First-principles data

formula; space group; functional; calculated band gap [eV]
HfPtTe4; P2/m, no. 10; r2SCAN+rVV10; 0.00